DFT results

Crystal	Symmetry	Case	Theory	Remark	Result	experimental value
(10-13)-oriented VSi2 surface	P6_222	outer planes as cut: V2/Si/Si2/V at depths of 0.0/0.3/0.6/0.9 Å	r2SCAN+rVV10//rev-vdW-DF2	not checked against measurements	work function φ 4.00 eV	VSi2 (P6222): work function = 3.2 eV (298 K)
Si adatom on a CsCl-type OsSi(111) surface whose outermost layer is silicon	-	ideal cut, lowest-energy termination	RPBE	not checked against measurements; this ideal face wouldn't be stable in equilibrium	effective formation energy, measured from the perfectly stoichiometric bulk crystal at 300 °C 0.03 eV	-
CCl2Br⁺ formation from gas-phase CFCl2Br (e⁻ + CFCl2Br → CCl2Br⁺ + F + 2e⁻)	-	-	ωB97M-V//ωB97X-D3(BJ)	-	thermochemical reaction threshold ΔE(0 K) 12.43 eV	-
wurtzite ZnO	-	point defect Hf_Zn, charge +2, atom: Zn with 4 O at 1.93 to 2.09 Å, 3.3 Å from the defect	PBEsol ΔSCF on r2SCAN geometries	such values missed their lab check, which had only other elements	ΔEB(Zn 2p) relative to the perfect crystal 0.99 eV	-
gaseous MoO2Br2	-	name: dibromodioxomolybdenum	ωB97X-D3(BJ)	-	Hirshfeld charge of the molybdenum atom 0.83 e; Hirshfeld atomic charge of each O -0.29 e; Hirshfeld atomic charge of each Br -0.12 e	-
gaseous InMe2(Me-amd)	-	Me-amd: N,N'-dimethylacetamidinato	PBE0-D3(BJ)	-	magnitude of the dipole moment 2.10 D; highest occupied molecular orbital eigenvalue, ε_HOMO -5.78 eV; calculated HOMO/LUMO gap, ΔEH-L 5.42 eV; zero-point energy (ZPE) 529.2 kJ/mol; standard-state entropy at 298 K 512 J/(mol K); harmonic frequency of the mode with the highest IR intensity 1607 cm-1	-
body-centered cubic Mo	-	(V_Mo–Pd_Mo) defect complex, in the lowest form on its migration path	RPBE	the same calculation in PBEsol missed its lab check	minimum principal component of the elastic dipole tensor (positive = expansive) -12.0 eV; intermediate eigenvalue of the elastic dipole tensor (positive for lattice expansion) -9.0 eV; largest principal value of the elastic dipole tensor (positive for lattice expansion) -9.0 eV	-
perovskite SrZrO3 with 2 Ba for Sr in 8 formula units	-	one quasi-random cell, stress-free, space group P21/m	r2SCAN+rVV10	not checked against measurements	largest oxygen shift from the ideal position 0.45 Å	-
polar orthorhombic (Pca21) ZrO2 with Ba on 6.25% of the cation sites and compensating vacancies on 3.12% of the O sites	-	stress-free, one quasi-random Zr30Ba2O62 cell, single domain, axis 1 the long one and 3 along the polarization as counted from fluorite	hybrid DFT (HSE06)	not checked against measurements	elastic modulus C44 80 GPa; elastic modulus C55 63 GPa; elastic modulus C66 85 GPa	-
an O vacancy in amorphous In-Zn oxide (In:Zn = 1:1)	-	-	hybrid DFT (HSE06)	a learned potential made the glass; not checked against measurements	site-to-site spread (SD) of the lowest single-jump vacancy barrier, q = +2 0.39 eV	-
reaction NiCp2* → Ni(Cp)* + (Cp)* on Si-terminated NiSi2(111)	-	-	optB88-vdW//rev-vdW-DF2	the same calculation in rev-vdW-DF2 missed its lab check; DFT didn't follow the whole path	Ea from the adsorbed reactant 0.55 eV; transition-state energy referenced to the vapour-phase reactant -0.70 eV	-
reaction [Bi(H2O)8]³⁺ + C6H4N3⁻ ⇌ [Bi(C6H5N3)(OH)(H2O)6]²⁺ + H2O in aqueous solution	-	ligand, in any protonation state: benzotriazole	PBE0-D3(BJ)/SMD//B3LYP-D4 with 12 explicit outer waters	the same calculation in ωB97M-V/SMD missed its lab check; the method's mean absolute error on like measurements is 2.2 log units	log10 of the complex formation constant at 25 °C 5.0	-
alpha-cristobalite SiO2 (101) surface, single silanol coverage 4.9 /nm²	-	reaction O-HfI3* + H2O + H2O → O-HfI2(OH)* + HI + H2O (co-reactant's ligand exchange; following O-H* + HfI4 → O-HfI3* + HI; the grafted Hf is bonded to one O and one OH of the surface), 1.63 nm² cell	r2SCAN+rVV10	-	length of the newly formed Hf-O bond in the product 1.97 Å	-
the gas-phase silylation Ni(CH2CHCH2)Cp + SiH4 → Ni(SiH3)Cp + CH3CHCH2	-	-	PBE0-D3(BJ)//ωB97X-D3(BJ)	not checked against measurements	molar reaction enthalpy ΔrH at T = 298 K 55.0 kJ/mol	-
wurtzite Al0.75Sc0.25N doped with Si (6.25% of cation sites), charge-compensated by cation vacancies (2.08% of cation sites)	-	stress-free, one quasi-random Al32Sc12Si3N48 cell	DFT (r2SCAN)	-	ε⊥^S (static, E ⊥ c) 9.29; ε∥(0) for E ∥ c at fixed strain 12.24	-
YAl3N4	Cm	point defect Si_i, an ordered alloy	hybrid DFT (HSE06)	the guest may have taken a host atom's site; this charge state isn't settled	minimum Si–N interatomic distance in charge state +4 1.71 Å; minimum Si–N interatomic distance in charge state +3 1.70 Å	-
polar Pca2₁ orthorhombic ZrO2	-	clamped to the polar phase's (001) plane at +1% biaxial strain, in its own lowest orientation	r2SCAN+rVV10	not checked against measurements	total energy difference with respect to the Pca2_1 ferroelectric film -4.3 meV per formula unit	-
rutile TiO2 with 1 Ti replaced by Sc and 1 interstitial hydrogen in a supercell of 16 formula units	-	lowest arrangement found, stress-free, space group P1, the ideal rutile cell's axes a ≤ b, single domain at 0 K and fixed strain	DFT (PBEsol)	the same calculation in r2SCAN+rVV10 missed its lab check; the rutile cell can't hold a distortion that may lower it; functionals disagree on how polar it is; the cell is polar, so this may be a frozen ferroelectric's response; undoped rutile TiO2 comes out much too soft	lowest principal static dielectric constant 144; intermediate principal static dielectric constant 186; max. principal static k-value 300	-
zincblende GaAs	F-43m	point defect Ti_i, in the lowest form on its migration path	DFT (r2SCAN)	this method missed its lab check	algebraically smallest eigenvalue of Pij, the elastic dipole tensor, in the +2 charge state with EF at the valence-band edge (positive if the crystal expands) 7.1 eV; intermediate principal double-force moment of the defect (elastic dipole, positive = expansive), charge +2, Fermi level at the top of the valence band 7.1 eV; largest principal value of the elastic dipole tensor in charge state +2 with the Fermi level at the VBM (positive for lattice expansion) 8.0 eV	-
MoO(NH)Cl4_ads + H_ads → MoO(NH)Cl3_ads + HCl_ads on Mo2N(001) (β phase, Mo/N-terminated)	-	-	rev-vdW-DF2	this method missed its lab check; a much lower path may exist; only an estimate, as no saddle converged; further bonds break past the saddle	ΔE‡ from the separately adsorbed reactants 2.42 eV	-
exchange reaction MoF5(g) + Si2H6(g) → MoHF4(g) + SiH3SiH2F(g)	-	-	ωB97M-V//ωB97X-D3(BJ)	not checked against measurements	molar reaction enthalpy ΔrH at T = 298 K -31.7 kJ/mol; molar Gibbs energy change on reaction at 100 °C and a pressure of 1 bar -36.9 kJ/mol; molar Gibbs energy change on reaction at 200 °C and a pressure of 1 bar -38.4 kJ/mol; molar Gibbs energy change on reaction at 300 °C and a pressure of 1 bar -40.0 kJ/mol; molar Gibbs energy change on reaction at 400 °C and a pressure of 1 bar -41.6 kJ/mol	-
tetragonal (P42/nmc) HfO2 with Y on 6.25% of the cation sites, Si on 3.12% of the cation sites and compensating vacancies on 1.56% of the O sites	-	stress-free, one quasi-random Hf29Y2SiO63 cell	r2SCAN+rVV10	not checked against measurements	calculated band-gap energy (counting any defect levels) 4.93 eV	-
amorphous TiO2 with 4.1 OH/nm²	-	reaction O-H* + Ru(tmm)(CO)3 → O-Ru(CO)3(tmm·H)* (Ru(tmm)(CO)3 = tricarbonyl(trimethylenemethane)ruthenium) at a full inhibitor layer of aniline (bound by aniline + OH* → C6H6N* + H2O; 2.7 per nm²), 1.46 nm² cell, gas at 10 Pa	transition-state theory on optB88-vdW//r2SCAN+rVV10	not checked against measurements; an unconfirmed saddle; one patch of a glass that a learned potential made; other bonds change too; with estimated vibrations	base-10 logarithm of the per-site net rate in s⁻¹ at 150 °C, assuming no competing reactions -5.9; base-10 logarithm of the per-site net rate in s⁻¹ at 250 °C, assuming no competing reactions -5.0; base-10 logarithm of the per-site net rate in s⁻¹ at 350 °C, assuming no competing reactions -4.4	-
Hf(NEt2)4 adsorbed on β-Si3N4(0001) with 6.0 NH2 and 6.0 NH per nm²	-	coverage 0.67 per nm², intact	r2SCAN+rVV10	-	shortest nonbonded Hf···H distance between adsorbate Hf and surface H 3.36 Å; largest adsorption-induced change in Hf-N bond length 0.012 Å; largest adsorption-induced change in C-N bond length 0.012 Å	-